DFT results

r²SCAN with the coupling to phonons gives Nb2Si in I4/mcm a Sommerfeld coefficient γ in r2SCAN of 5.74 mJ/(mol K²).